DFT results

Calculations on electrons in Cs2CO3 [Pnma] with HSE06 with spin–orbit coupling yield a Seebeck coefficient S at T = 600 K and doping concentration 1e+18 cm⁻³ of -510 μV K⁻¹, a Seebeck coefficient S at T = 600 K and doping concentration 1e+19 cm⁻³ of -314 μV K⁻¹ and a Seebeck coefficient S at T = 600 K and doping concentration 1e+20 cm⁻³ of -137 μV K⁻¹.

With r²SCAN with spin–orbit coupling, we obtain for mobile electrons in ZrPbTl₂Se₄ [C2/c] (remark: The undoped crystal's own electrons and holes change the coefficient by 10 μV/K or more up to 10¹⁸ per cm³ at 900 K, and the second set's often at heavier doping and lower temperature too. Those values hang on the gap, and on giving electrons and holes the same relaxation time. r2SCAN usually makes a gap too narrow. HSE06 gives these bands a gap of 0.82 eV) a Seebeck coefficient S at T = 600 K and doping concentration 1e+18 cm⁻³ of -469 μV K⁻¹, a Seebeck coefficient S at T = 600 K and doping concentration 1e+19 cm⁻³ of -278 μV K⁻¹, a Seebeck coefficient S at T = 600 K and doping concentration 1e+20 cm⁻³ of -120 μV K⁻¹ and a Seebeck coefficient S at T = 600 K and doping concentration 1e+21 cm⁻³ of -42 μV K⁻¹.

With r²SCAN with spin–orbit coupling, we obtain for holes in DyCuGe [P63mc] (remark: The undoped crystal's own electrons and holes change the coefficient by 10 μV/K or more up to 10²¹ per cm³ at 300 K, up to 10²¹ at 600 K and up to 10²¹ at 900 K, and the second set's often at heavier doping and lower temperature too. Those values, of which some even have their sign reversed, hang on the overlap, and on giving electrons and holes the same relaxation time. r2SCAN can close a real gap. In the DFT code and without spin-orbit coupling, HSE06 gives these bands no gap) a Seebeck coefficient S at T = 600 K and doping concentration 1e+18 cm⁻³ of -27 μV K⁻¹, a Seebeck coefficient S at T = 600 K and doping concentration 1e+19 cm⁻³ of -27 μV K⁻¹, a Seebeck coefficient S at T = 600 K and doping concentration 1e+20 cm⁻³ of -26 μV K⁻¹ and a Seebeck coefficient S at T = 600 K and doping concentration 1e+21 cm⁻³ of 8 μV K⁻¹.

Calculations on free holes in In₂CaBa₂O₆ [I4/mmm] with HSE06 with spin–orbit coupling yield a Seebeck coefficient S at T = 600 K and doping concentration 1e+18 cm⁻³ of 618 μV K⁻¹, a Seebeck coefficient S at T = 600 K and doping concentration 1e+19 cm⁻³ of 421 μV K⁻¹, a Seebeck coefficient S at T = 600 K and doping concentration 1e+20 cm⁻³ of 228 μV K⁻¹ and a Seebeck coefficient S at T = 600 K and doping concentration 1e+21 cm⁻³ of 71 μV K⁻¹.

With HSE06 with spin–orbit coupling, we obtain for free holes in Sc₂GeS₄ [Pnma] a Seebeck coefficient S at T = 600 K and doping concentration 1e+18 cm⁻³ of 534 μV K⁻¹, a Seebeck coefficient S at T = 600 K and doping concentration 1e+19 cm⁻³ of 339 μV K⁻¹, a Seebeck coefficient S at T = 600 K and doping concentration 1e+20 cm⁻³ of 164 μV K⁻¹ and a Seebeck coefficient S at T = 600 K and doping concentration 1e+21 cm⁻³ of 62 μV K⁻¹.

With r²SCAN with spin–orbit coupling, we obtain for free holes in beta-hafnium nitride iodide (remark: The undoped crystal's own electrons and holes change the coefficient by 10 μV/K or more up to 10¹⁸ per cm³ at 900 K, and the second set's often at heavier doping and lower temperature too. Those values hang on the gap, and on giving electrons and holes the same relaxation time. r2SCAN usually makes a gap too narrow. HSE06 gives these bands a gap of 1.32 eV) a Seebeck coefficient S at T = 600 K and doping concentration 1e+18 cm⁻³ of 534 μV K⁻¹, a Seebeck coefficient S at T = 600 K and doping concentration 1e+19 cm⁻³ of 339 μV K⁻¹, a Seebeck coefficient S at T = 600 K and doping concentration 1e+20 cm⁻³ of 159 μV K⁻¹ and a Seebeck coefficient S at T = 600 K and doping concentration 1e+21 cm⁻³ of 43 μV K⁻¹.

Calculations on free holes in HgAg₂GeS₄ [I-42m] with r²SCAN with spin–orbit coupling (remark: The undoped crystal's own electrons and holes change the coefficient by 10 μV/K or more up to 10¹⁸ per cm³ at 600 K and up to 10¹⁹ at 900 K, and the second set's often at heavier doping and lower temperature too. Those values, of which some even have their sign reversed, hang on the gap, and on giving electrons and holes the same relaxation time. r2SCAN usually makes a gap too narrow. HSE06 gives these bands a gap of 1.22 eV) yield a Seebeck coefficient S at T = 600 K and doping concentration 1e+18 cm⁻³ of 476 μV K⁻¹, a Seebeck coefficient S at T = 600 K and doping concentration 1e+19 cm⁻³ of 523 μV K⁻¹, a Seebeck coefficient S at T = 600 K and doping concentration 1e+20 cm⁻³ of 332 μV K⁻¹ and a Seebeck coefficient S at T = 600 K and doping concentration 1e+21 cm⁻³ of 156 μV K⁻¹.

Calculations on holes in half-Heusler TiPdSn [F-43m] with r²SCAN with spin–orbit coupling (remark: The undoped crystal's own electrons and holes change the coefficient by 10 μV/K or more up to 10¹⁹ per cm³ at 600 K and up to 10²⁰ at 900 K, and the second set's often at heavier doping and lower temperature too. Those values, of which some even have their sign reversed, hang on the gap, and on giving electrons and holes the same relaxation time. HSE06 gives these bands a gap of 0.71 eV) yield a Seebeck coefficient S at T = 600 K and doping concentration 1e+18 cm⁻³ of 79 μV K⁻¹, a Seebeck coefficient S at T = 600 K and doping concentration 1e+19 cm⁻³ of 476 μV K⁻¹, a Seebeck coefficient S at T = 600 K and doping concentration 1e+20 cm⁻³ of 339 μV K⁻¹ and a Seebeck coefficient S at T = 600 K and doping concentration 1e+21 cm⁻³ of 159 μV K⁻¹.

With HSE06 with spin–orbit coupling, we obtain for free holes in Bi₂Sr₂Ba₂S [I4/mmm] a Seebeck coefficient S at T = 600 K and doping concentration 1e+18 cm⁻³ of 515 μV K⁻¹, a Seebeck coefficient S at T = 600 K and doping concentration 1e+19 cm⁻³ of 328 μV K⁻¹, a Seebeck coefficient S at T = 600 K and doping concentration 1e+20 cm⁻³ of 145 μV K⁻¹ and a Seebeck coefficient S at T = 600 K and doping concentration 1e+21 cm⁻³ of 32 μV K⁻¹.

Calculations on free holes in arsenopyrite-type RuSbTe with HSE06 with spin–orbit coupling yield a Seebeck coefficient S at T = 600 K and doping concentration 1e+18 cm⁻³ of 618 μV K⁻¹, a Seebeck coefficient S at T = 600 K and doping concentration 1e+19 cm⁻³ of 421 μV K⁻¹, a Seebeck coefficient S at T = 600 K and doping concentration 1e+20 cm⁻³ of 238 μV K⁻¹ and a Seebeck coefficient S at T = 600 K and doping concentration 1e+21 cm⁻³ of 113 μV K⁻¹.

Calculations on free holes in PtBaS₂ [Cmcm] with HSE06 with spin–orbit coupling yield a Seebeck coefficient S at T = 600 K and doping concentration 1e+18 cm⁻³ of 695 μV K⁻¹, a Seebeck coefficient S at T = 600 K and doping concentration 1e+19 cm⁻³ of 497 μV K⁻¹, a Seebeck coefficient S at T = 600 K and doping concentration 1e+20 cm⁻³ of 299 μV K⁻¹ and a Seebeck coefficient S at T = 600 K and doping concentration 1e+21 cm⁻³ of 103 μV K⁻¹.

With HSE06 with spin–orbit coupling, we obtain for free holes in calcium metaplumbate [Pnma] a Seebeck coefficient S at T = 600 K and doping concentration 1e+18 cm⁻³ of 728 μV K⁻¹, a Seebeck coefficient S at T = 600 K and doping concentration 1e+19 cm⁻³ of 530 μV K⁻¹, a Seebeck coefficient S at T = 600 K and doping concentration 1e+20 cm⁻³ of 338 μV K⁻¹ and a Seebeck coefficient S at T = 600 K and doping concentration 1e+21 cm⁻³ of 164 μV K⁻¹.

Calculations on free holes in CdCu₂SiTe₂S₂ [Fmm2] with HSE06 with spin–orbit coupling yield a Seebeck coefficient S at T = 600 K and doping concentration 1e+18 cm⁻³ of 649 μV K⁻¹, a Seebeck coefficient S at T = 600 K and doping concentration 1e+19 cm⁻³ of 452 μV K⁻¹, a Seebeck coefficient S at T = 600 K and doping concentration 1e+20 cm⁻³ of 266 μV K⁻¹ and a Seebeck coefficient S at T = 600 K and doping concentration 1e+21 cm⁻³ of 108 μV K⁻¹.

With HSE06 with spin–orbit coupling, we obtain for free holes in titanium niobium oxide [Cm] (remark: The holes are so heavy that they may hop rather than move in bands, which the calculation assumes) a Seebeck coefficient S at T = 600 K and doping concentration 1e+18 cm⁻³ of 801 μV K⁻¹, a Seebeck coefficient S at T = 600 K and doping concentration 1e+19 cm⁻³ of 603 μV K⁻¹, a Seebeck coefficient S at T = 600 K and doping concentration 1e+20 cm⁻³ of 403 μV K⁻¹ and a Seebeck coefficient S at T = 600 K and doping concentration 1e+21 cm⁻³ of 195 μV K⁻¹.

With r²SCAN with spin–orbit coupling, we obtain for free holes in ordered Hg₀.₅Cd₀.₅S [Pmn2₁] (remark: The undoped crystal's own electrons and holes change the coefficient by 10 μV/K or more up to 10¹⁸ per cm³ at 600 K and up to 10¹⁹ at 900 K, and the second set's often at heavier doping and lower temperature too. Those values, of which some even have their sign reversed, hang on the gap, and on giving electrons and holes the same relaxation time. r2SCAN usually makes a gap too narrow. HSE06 gives these bands a gap of 1.25 eV) a Seebeck coefficient S at T = 600 K and doping concentration 1e+18 cm⁻³ of 632 μV K⁻¹, a Seebeck coefficient S at T = 600 K and doping concentration 1e+19 cm⁻³ of 447 μV K⁻¹, a Seebeck coefficient S at T = 600 K and doping concentration 1e+20 cm⁻³ of 260 μV K⁻¹ and a Seebeck coefficient S at T = 600 K and doping concentration 1e+21 cm⁻³ of 109 μV K⁻¹.

With HSE06 with spin–orbit coupling, we obtain for electrons in Ba2CaIn2As4 [C2/m] a Seebeck coefficient S at T = 600 K and doping concentration 1e+18 cm⁻³ of -492 μV K⁻¹, a Seebeck coefficient S at T = 600 K and doping concentration 1e+19 cm⁻³ of -302 μV K⁻¹, a Seebeck coefficient S at T = 600 K and doping concentration 1e+20 cm⁻³ of -152 μV K⁻¹ and a Seebeck coefficient S at T = 600 K and doping concentration 1e+21 cm⁻³ of -32 μV K⁻¹.